DFT results

KInS2 (space group R-3m), +1.5% biaxial strain in the (0001) plane by TASK → reciprocal of the direction-averaged inverse hole effective mass 0.798 mₑ
Ga3AlN4 (space group P-43m), +0.5% uniaxial strain along [111] by PBE (remark: without LO-TO splitting) → highest Γ-point phonon frequency 675 1/cm